Computed values

1. Ca2RhPd3Sb4 (space group P-4m2): r²SCAN mean Bader atomic volume of calcium 15.2 Å3, mean Bader atomic volume of rhodium 22.3 Å3, mean Bader atomic volume of palladium 22.8 Å3, mean Bader atomic volume of antimony 25.7 Å3